Calculated properties

r²SCAN gives tetragonal MnLa2CaO (space group P4/mmm) a density of 5.18 g/cm³, an energy above competing phases of 136 meV/atom, a cohesive energy of 4.36 eV/atom and a states at Fermi level of 0.72 per eV per atom.

GGA-PBE gives rhombohedral Sr2BN2Br (space group R-3m) a density of 3.67 g/cm³, an energy above competing phases of -57 meV/atom and a cohesive energy of 4.97 eV/atom. Measurements on Sr2BN2Br (trigonal) find a density of 3.77 g/cm³ (X-ray density).

GGA-PBE gives hexagonal MnTiAs (space group P-62m) a density of 7.02 g/cm³, an energy above competing phases of 13 meV/atom, a cohesive energy of 4.72 eV/atom and a states at Fermi level of 0.67 per eV per atom.

r2SCAN+rVV10 predicts that Cs2TaBr6 (space group I4/mmm) has a density of 5.02 g/cm³, an energy above competing phases of -32 meV/atom and a cohesive energy of 3.66 eV/atom.

r²SCAN gives cubic AlTi3N (space group Pm-3m) a density of 4.41 g/cm³, an energy above competing phases of 55 meV/atom, a cohesive energy of 5.52 eV/atom and a states at Fermi level of 0.78 per eV per atom.

r2SCAN+rVV10 predicts that rhombohedral Mn4Bi2Se7 (space group R3m) has a density of 6.56 g/cm³, an energy above competing phases of 26 meV/atom and a cohesive energy of 3.63 eV/atom.

GGA-PBE gives hexagonal KI (space group P6_3/mmc) a density of 2.97 g/cm³, an energy above competing phases of 19 meV/atom and a cohesive energy of 2.57 eV/atom. Experiment gives KI (Fm-3m) a cohesive energy of 125.1 kcal/mol. Experiment gives KI (cubic, Fm-3m) a density of 3.13 g/cm³ (specific gravity).

r2SCAN+D4 gives monoclinic OH2I2 (space group Cm) a density of 3.43 g/cm³ and an energy above competing phases of 95 meV/atom.

r²SCAN gives orthorhombic Fe4Sc3Ge4 (space group Immm) a density of 6.16 g/cm³, an energy above competing phases of 27 meV/atom, a cohesive energy of 4.70 eV/atom and a states at Fermi level of 0.66 per eV per atom.

r²SCAN predicts that monoclinic MoFeO5 (space group Cm) has a density of 2.92 g/cm³, an energy above competing phases of 168 meV/atom and a cohesive energy of 5.12 eV/atom.

r2SCAN+U predicts that tetragonal MnCl2 (space group I-42d) has a density of 2.47 g/cm³ and an energy above competing phases of 79 meV/atom. In experiments on MnCl2 (scacchite, R-3m), the density is 2.977 g/cm³ (298 K, specific gravity).

r²SCAN gives LaTi(BO3)2 (space group R-3) a density of 4.40 g/cm³, an energy above competing phases of 41 meV/atom and a cohesive energy of 6.89 eV/atom.